We ran DD-PBE0 on HSE06 geometries on a pair made of a Ga-on-Si substitution and a Mg-on-Si substitution (Ga(Si)–Mg(Si)) in 4H-SiC (4H polytype, charge -1, spin 1, on the hexagonal site of Si and the quasi-cubic site of Si, about C1 symmetry, nucleus: Si with 4 C at 1.81 to 1.89 Å, 1.81 Å from the atom with the most spin) (remark: the ground state is unsure; the isotropic part lacks core polarization) and found that its isotropic ²⁹Si hyperfine coupling a is 14.7 MHz and its axial ²⁹Si hyperfine coupling b (A∥ = a + 2b) is -0.43 MHz.

We ran r2SCAN on HSE06 geometries on a pair made of substitutional Sn and the Cu interstitial (Sn(Si)–Cu(i)) in Si (charge 0, spin 1/2, about C2v symmetry, nucleus: Si with 4 Si at 2.35 to 2.36 Å, 4.8 Å from the atom with the most spin, mean of 2 alike) (remark: probably depends on the cell's size; the isotropic part lacks core polarization) and found that its isotropic ²⁹Si hyperfine coupling a is -75.2 MHz and its axial ²⁹Si hyperfine coupling b (A∥ = a + 2b) is -2.61 MHz.